amorphous InGaZnO4, O atom (bonded to 2 In and 1 Ga; to 1 In and 2 Ga without the defect; 1.87 Å from the defect) at an O vacancy (charge +2; the missing O was bonded to 3 In and 1 Ga; nearest metals In at 2.2 Å, Ga at 2.2 Å, In at 2.4 Å, In at 2.9 Å and Zn at 3.5 Å)
functional: HSE06 on r2SCAN geometries
remark: such values missed their lab check; a learned potential made the glass
¹⁷O quadrupolar coupling constant C_Q: 4.71 MHz